Computed values

According to HSE06 on r2SCAN geometries, an In atom (bonded to 5 O; to 6 O without the defect; 2.65 Å from the defect) at interstitial H (charge -1; as a hydroxyl; nearest metals In at 2.7 Å, In at 2.7 Å, In at 2.7 Å, Ga at 2.8 Å and In at 3.2 Å) in amorphous In-Ga oxide (In:Ga = 3:1) (remark: such values missed their lab check, which had only other elements; a learned potential made the glass; metals trap two of the electrons, and in HSE06 such forms are almost never as stable as charge +1; includes a lasting rearrangement of the glass) has an indium-115 quadrupolar coupling C_Q of -125 MHz. At the transition-state theory on RPBE level, a single Al adatom on Co(0001) (remark: the same calculation in r2SCAN+rVV10 missed its lab check on barriers; only a scale, as the barrier is under 3 kT) shows a rate constant k_hop(25 °C) per path, easiest direction of 4.7e+11 s⁻¹, a rate constant k_hop(100 °C) per path, easiest direction of 6.4e+11 s⁻¹, a rate constant k_hop(250 °C) per path, easiest direction of 8.9e+11 s⁻¹ and a rate constant k_hop(400 °C) per path, easiest direction of 1.1e+12 s⁻¹. According to rev-vdW-DF2, CH2(ads) → CH(ads) + H(ads) on Ni-terminated δ-Ni2Si(100) (axes b < a < c) has a length of the breaking C-H bond in the transition state of 1.88 angstrom, a transition-state imaginary-mode wavenumber with immobile slab atoms, sign dropped of 459 cm^-1, a net Bader charge on the adsorbate in the activated complex of -0.98 e and a ΔE_ZPE‡ for the forward reaction of -0.14 eV. At the r2SCAN+rVV10 level, a 5-atom Ir cluster on monolayer 1T-PtSe2 (lowest form found, unreacted with the surface) (remark: this method missed its lab check; rests on an intact structure that is metastable against reacting with the surface; the program warned about an electronic state) shows an Eb/n relative to isolated adatoms (positive = attractive) of 1.92 eV, a dissociation energy for loss of one atom as an isolated adatom of 2.86 eV, a formation energy per metal atom (reference: bulk metal) of 2.78 eV, an E_bind per atom, free-atom reference (positive = stable) of 4.80 eV and a dissociation energy into adsorbed 3-atom and 2-atom clusters of 4.16 eV. According to RPBE//rev-vdW-DF2, Ir(CH2CHCH2)(CO)3 on Ir(211) (remark: the same calculation in rev-vdW-DF2 missed its lab check on binding energies; some starts fell apart, so it may be short-lived) has a ΔG of adsorption at 200 °C and a pressure of 10 Pa, harmonic adsorbate model of -0.18 eV, a ΔG of adsorption at 300 °C and a pressure of 10 Pa, harmonic adsorbate model of 0.14 eV and a ΔG of adsorption at 400 °C and a pressure of 10 Pa, harmonic adsorbate model of 0.47 eV. According to r2SCAN+rVV10, the (101) surface of monoclinic (P21/c) HfO2 (with water at a chemical potential of -1.5 eV from a free molecule's energy at 0 K, lowest termination found) (remark: this method missed its lab check) has a surface energy of 1.65 J/m². According to ωB97M-V//ωB97X-D3(BJ), gaseous Rh(EtCp)(C2H4) (name: (ethylcyclopentadienyl)(ethylene)rhodium) has a ΔE(singlet → triplet) excluding zero-point energy of 0.39 eV. At the ωB97M-V//ωB97X-D3(BJ) level, the gas-phase reaction Si(CH3)3(OCH3) + Si(NH2)4 → Si(CH3)3(NH2) + Si(NH2)3(OCH3) (second reactant: a molecular model of an amino group; surface modeled: silicon nitride) shows an Eckart tunneling coefficient of the highest-lying transition state at 100 °C of 1, an Eckart tunneling coefficient of the highest-lying transition state at 200 °C of 1, an Eckart tunneling coefficient of the highest-lying transition state at 300 °C of 1 and an Eckart tunneling coefficient of the highest-lying transition state at 400 °C of 1. At the DD-RSH-CAM level, a Mn atom occupying an Al lattice site (Mn_Al) in wurtzite AlN (space group #186) (remark: this method missed its lab check on levels) shows an emission linewidth at room temperature for electron capture by the 0 charge state of 0.69 eV. According to r2SCAN-D4//ωB97X-D3(BJ), the gas-phase dissociative ionization e⁻ + SeH(NH2) → Se(NH2)⁺ + H + 2 e⁻ (remark: not checked against measurements) has a thermochemical onset at 0 K of 11.32 eV. At the DD-RSH-CAM level, a H interstitial (H_i) in Si2CN4 (space group #41) (remark: a lower state may be missing; this method missed its lab check) shows a maximum stable charge state, q_max of 1 e and a q_min (lowest stable charge state) of -1 e. According to ωB97M-V/SMD//B3LYP-D4, the aqueous cleavage of the Ge-H bond of GeH(GeH3)2-H (a cluster model of germanium) by HF (6 further explicit waters, etchant at 1 mol/L, direct path with no adduct) (remark: this method missed its lab check) has a ΔGRC relative to isolated reactants (T = 25 °C) of 29.1 kJ/mol, a Gibbs free energy of activation for Ge–F bond formation, Ge–H bond cleavage and H transfer at 25 °C relative to the separated reactants of 136.9 kJ/mol and a Gibbs free energy of the product complex relative to the separated reactants at 25 °C of 21.0 kJ/mol. At the DFT (r2SCAN) level, a Ga atom (neighbours O at 1.86, 1.89 and 1.92 Å; H at 1.54 Å; nearest metal Ga at 2.75 Å; 1.54 Å from the defect) at an O vacancy holding one H (charge -1; as H on metal; the missing O was bonded to 3 In and 1 Ga; nearest metals Ga at 1.9 Å, In at 2.6 Å, In at 2.7 Å, In at 3.1 Å and Ga at 3.2 Å) in amorphous InGaZnO4 of low density (5.53 g/cm³) (remark: not checked against measurements; a learned potential made the glass; metals trap two of the electrons, and in HSE06 such forms are almost never as stable as charge +1; includes a lasting rearrangement of the glass; without the cell's charged background, about 0.2 eV higher per unit of positive charge; with the core hole its sign may differ) shows a Ga 1s BE shift (initial state only) vs. mean Ga BE of the defect-free film of 0.47 eV and a Ga 1s BE shift (initial state only, same atom, defective minus pristine) of 0.19 eV. At the DFT (r2SCAN) level, an O atom (bonded to 2 In and 1 Ga; 3.06 Å from the defect) at interstitial H (charge -1; as a hydroxyl; nearest metals Ga at 2.4 Å, In at 2.5 Å, Ga at 3.0 Å, In at 3.3 Å and Ga at 3.3 Å) in amorphous InGaZnO_x (In/Ga/Zn molar ratio 1/2/1) (remark: not checked against measurements; a learned potential made the glass; metals trap two of the electrons, and in HSE06 such forms are almost never as stable as charge +1; includes a lasting rearrangement of the glass; without the cell's charged background, about 0.2 eV higher per unit of positive charge; with the core hole its sign may differ) shows an O 1s BE shift (initial state only) vs. mean O BE of the defect-free film of -0.33 eV and an O 1s BE shift (initial state only, same atom, defective minus pristine) of 0.01 eV. At the r2SCAN on HSE06 geometries level, the Ge–N complex (Ge_Si–N_O) in α-quartz SiO2 (charge +1, spin 1, about C1 symmetry, nucleus: O with 2 Si at 1.58 to 1.64 Å, 2.67 Å from the atom with the most spin) shows a ¹⁷O quadrupolar coupling constant CQ of -4.97 MHz and a net spin within the atom's Voronoi cell of 0.036 electrons. According to collision-limit rate theory on PW6B95-D3(BJ)//ωB97X-D3(BJ), the gas-phase reaction HfI4 + SiH3OSiOSiH3 → Hf(SiI(OSiH3)2)I3 (second reactant: a molecular model of a twofold Si, which is a silylene; surface modeled: silica) (remark: not checked against measurements; no saddle was found, and the real rate may be far lower; the new group bends back onto the metal, which a surface may not allow; one step's saddle wasn't found in DFT; the bond is only partly broken in the product) has a log10 k∞ at 100 °C (upper limit, k∞ in cm³ molecule⁻¹ s⁻¹) of -9.7, a log10 k∞ at 200 °C (upper limit, k∞ in cm³ molecule⁻¹ s⁻¹) of -9.6, a log10 k∞ at 300 °C (upper limit, k∞ in cm³ molecule⁻¹ s⁻¹) of -9.6 and a log10 k∞ at 400 °C (upper limit, k∞ in cm³ molecule⁻¹ s⁻¹) of -9.9.